Calculated properties

Crystal	Symmetry	Method	Remark	net spin moment [Bohr magnetons per atom]
cubic AuMg7	No. 229	DFT (r2SCAN)	-	0.0
trigonal FeMnNiF6	No. 149	r²SCAN+U	-	0.8
demicheleite-(I) (bismuth sulfoiodide)	No. 62	r²SCAN+D4	-	0.0
monoclinic rhodium vanadate (RhVO4)	No. 12	DFT (r2SCAN)	the magnetic order is undecided	0.0
triclinic Zr5Ca2O12	No. 1	DFT (r2SCAN)	-	0.0
monoclinic Ga3Li3Te2O12	No. 3	DFT (r2SCAN)	-	0.0
orthorhombic CrTlCl3	No. 62	r²SCAN+rVV10	-	0.0
monoclinic copper stannate (CuSnO3)	No. 9	DFT (r2SCAN)	-	0.0
triclinic Sr2Sb2O2S3	No. 2	DFT (r2SCAN)	-	0.0
tetragonal TiGdSi	No. 129	r²SCAN+rVV10	-	0.0
ZrBeB	P-6m2	DFT (r2SCAN)	-	0.0
zinc silicate-II	-	DFT (PBE)	-	0.0